Compound, Symmetry, Case, Functional, Calculated energy band gap [eV]
BaOsF6, R-3, "(11-20) surface, 11.2 Å film", HISS, 3.06
Y3Cu, P4/mmm, "(110) surface, 4.9 Å film", PBEsol, 0.00
HfVO4, -, "thin film exposing the (001) face, about 10 Å thick ({110} on the underlying tetragonal axes)", r2SCAN, 0.00
tetragonal BaO2, I4/mmm, -, SOGGA, 1.96